First-principles data

formula, case, method, remark, result
Si0.5Ge0.5(100)-2×1 capped with one H per dimer atom, "etch step (*Ge)2(*SiH)GeH + Cl2(g) → (*Ge)2GeHCl + *SiHCl (Cl2 breaking the Ge-Si dimer bond), surface unit cell of 1.22 nm²", r²SCAN+rVV10, one random arrangement of the alloy, zero-point vibrational energy correction to the barrier from the adsorbed state 0.00 eV; ZPVE correction to the saddle-point energy relative to isolated reactants 0.00 eV; ZPVE correction to the adsorption energy before reaction 0 eV; difference in zero-point vibrational energy between the product and the separated reactants 0.05 eV
"Si(001)-(2×1):H surface with SB steps of the rebonded type, bare only at the reaction site", "reaction SiH2Cl2(g) → SiHCl2* + H* (dissociative adsorption) at two neighbouring rebonded atoms at a step's foot (bare Si and bare Si), surface cell area 4.73 nm²", r²SCAN+rVV10, -, "zero-point correction to E_a from the adsorbed state -0.04 eV; ΔE_ZPE of the TS with respect to the separated reactants -0.04 eV; change in zero-point energy on adsorption, before reaction 0.00 eV; zero-point vibrational contribution to the energy of reaction, with the separated reactants as the zero of energy and the product as the final state 0.02 eV"
"hydroxylated (101) surface of α-cristobalite SiO2, 4.9 OH nm⁻², all single silanols", "reaction O-SiPh(OMe)2* + H2O → O-Si(OH)(OMe)2* + C6H6 (co-reactant's ligand exchange; following O-H* + SiPh(OMe)3 → O-SiPh(OMe)2* + MeOH; the grafted Si is bonded to one O of the surface), surface cell area 1.63 nm²", r²SCAN+rVV10, -, "zero-point correction to E_a from the adsorbed state -0.14 eV; ΔE_ZPE of the TS with respect to the separated reactants -0.02 eV; change in zero-point energy on adsorption, before reaction 0.12 eV; ΔZPE of reaction (separated reactants → separated products) 0.07 eV"
H-terminated 4H-SiC(0001) (one H per surface Si atom), "etch step (*C)3SiH + HCl(g) → (*C)2SiHCl + *CH (HCl breaking the Si-C back bond), 0.98 nm² supercell", r²SCAN+rVV10, on the hexagonally stacked one of this polytype's two terraces, "ZPE(TS) − ZPE(adsorbed reactant) -0.02 eV; ΔE_ZPE of the transition state vs. separated reactants -0.01 eV; change in zero-point energy upon adsorption, before reaction 0 eV; zero-point energy difference, product minus isolated reactants 0.16 eV"